Task: estimate the r2SCAN+rVV10 result for wurtzite GaN containing 16.7 at.% scandium relative to total cations (film orientation (0001), -3% biaxial strain, Ga$_{40}$Sc$_8$N$_{48}$ simulation cell, one quasi-random structure).
Answer: effective coordination number of Ga 4.0, mean bond length of Ga 1.926 Å, effective coordination number of Sc 4.0, mean bond length of Sc 2.042 Å, effective coordination number of N 3.9 and mean bond length of N 1.940 Å

Q: What does r2SCAN+rVV10 give for P21/c Hf$_{0.5}$Zr$_{0.5}$O$_2$ with 6.25% of the cations replaced by Ga, charge-balanced by O vacancies at 1.56% site concentration (epitaxially strained to the (001) plane of the polar phase at +1% biaxial strain, in its own lowest-energy orientation, single Hf$_{15}$Zr$_{15}$Ga$_2$O$_{63}$ SQS)?
A: The effective coordination number of Ga is 5.2, the mean bond length of Ga is 1.979 Å, the effective coordination number of Hf is 6.6, the mean bond length of Hf is 2.117 Å, the effective coordination number of Zr is 6.5 and the mean bond length of Zr is 2.123 Å.

Q: What does r2SCAN+rVV10 give for wurtzite GaN containing 4.17 at.% scandium relative to total cations (fully relaxed, single Ga$_{46}$Sc$_2$N$_{48}$ SQS)?
A: The effective coordination number of Ga is 4.0, the mean bond length of Ga is 1.946 Å, the effective coordination number of Sc is 4.0, the mean bond length of Sc is 2.060 Å, the effective coordination number of N is 4.0 and the mean bond length of N is 1.949 Å.

Q: What does r2SCAN+rVV10 give for polar o-ZrO$_2$ co-doped on the cation sublattice with Ga (3.12%) and Ta (3.12%) (fully relaxed, single Zr$_{30}$GaTaO$_{64}$ SQS)?
A: The effective coordination number of Ga is 5.4, the mean bond length of Ga is 2.018 Å, the effective coordination number of Zr is 6.7, the mean bond length of Zr is 2.143 Å, the effective coordination number of Ta is 6.5 and the mean bond length of Ta is 2.041 Å.

Q: What does r2SCAN+rVV10 give for B1-phase GaN with Lu occupying 8.33% of cation sites (fully relaxed, single Ga$_{44}$Lu$_4$N$_{48}$ SQS)?
A: The effective coordination number of Ga is 5.9, the mean bond length of Ga is 2.115 Å, the effective coordination number of Lu is 6.0, the mean bond length of Lu is 2.253 Å, the effective coordination number of N is 5.9 and the mean bond length of N is 2.124 Å.

Q: What does r2SCAN+rVV10 give for wurtzite GaN with Be on 18.8% of the cation sites and compensating vacancies on 6.25% of the N sites (stress-free, one quasi-random Ga39Be9N45 cell)?
A: The effective coordination number of Ga is 3.9, the mean bond length of Ga is 1.933 Å, the effective coordination number of Be is 3.2, the mean bond length of Be is 1.707 Å, the effective coordination number of N is 3.7 and the mean bond length of N is 1.875 Å.

Task: estimate the r2SCAN+rVV10 result for wurtzite GaN containing 8.33 at.% gadolinium relative to total cations (film orientation (0001), -3% biaxial strain, Ga$_{44}$Gd$_4$N$_{48}$ simulation cell, one quasi-random structure).
Answer: effective coordination number of Ga 4.0, mean bond length of Ga 1.927 Å, effective coordination number of Gd 4.0, mean bond length of Gd 2.199 Å, effective coordination number of N 3.8 and mean bond length of N 1.934 Å

Task: estimate the r2SCAN+rVV10 result for Ga-doped tetragonal (P42/nmc) Hf$_{0.5}$Zr$_{0.5}$O$_2$ with Ga on 6.25% of cation sites and compensating vacancies on 1.56% of O sites (fully relaxed, single Hf$_{15}$Zr$_{15}$Ga$_2$O$_{63}$ SQS).
Answer: effective coordination number of Ga 4.0, mean bond length of Ga 1.891 Å, effective coordination number of Hf 6.4, mean bond length of Hf 2.127 Å, effective coordination number of Zr 6.6 and mean bond length of Zr 2.149 Å